{"formula": "the gas-phase reaction Ru(acac)2(CO)2 → Ru(acac)(CO)2 + acac", "case": "acac: acetylacetonato", "xc": "CCSD(T)//PBE0-D3(BJ)", "remark": "not checked against measurements", "bond dissociation energy at 298 K (as an enthalpy) [kJ mol⁻¹]": 319.3}